Simulation summary

1. B₃Fe₄Ni₂ (I4/mcm): r2SCAN meta-GGA formation energy -0.22 eV per atom